DFT results

When the reaction Zn-O + H2O → Zn-OH + H-O of one molecule with one Zn-O bond in amorphous Zn2SiO4 (at one 1.93 Å bond picked for a low transition state, with the attacked Zn bonded to 4 O, and the leaving O to 1 Si and 2 Zn at angles of 107° and 117° to the bond) is calculated with rev-vdW-DF2 on r2SCAN+rVV10 geometries (remark: barely checked against measurements; a learned potential made the glass; other bonds change too; probably about 0.2 eV too low, to judge by coupled cluster on molecules; the search is unsure in glasses with a metal; the attacked bond doesn't fully break), the TS energy (relative to the isolated molecule and bare glass) is -0.53 eV.
When the gas-phase dissociation In(O)Me → InMe + O is calculated with r2SCAN-D4//ωB97X-D3(BJ) (remark: not checked against measurements), the energy required to break the bond at T = 0 K is 3.61 eV.
When a cadmium-for-silicon substitution in β-silicon nitride (total magnetization (μB): 2 for q = 0, 1 for q = -1) is calculated with r2SCAN (remark: the spin is unsure; such energies were too low in their lab check), the classical (Franck-Condon) emission energy for radiative electron capture at charge 0 is 4.27 eV and the optical ionization energy (vertical) for hole detrapping from charge 0 is 0.72 eV.
We ran r2SCAN-D4//ωB97X-D3(BJ) on gaseous Rh(C2H4)(acac) (acac: acetylacetonate) and found that its relative energy of the triplet state (singlet taken as zero) is 37.9 kJ/mol.